Simulation summary

Ba1 In1 P1 [Pnma] by r2SCAN -> V/N 30.4 A^3/atom
GaHfN2 [P3m1] by r²SCAN+rVV10 -> V/N 11.9 A^3/atom
Ag2 Cl6 Sn1 [P-31m] by r²SCAN+rVV10 -> V/N 23.6 A^3/atom
Al1 F36 Y11 [P1] by r2SCAN -> V/N 12.2 A^3/atom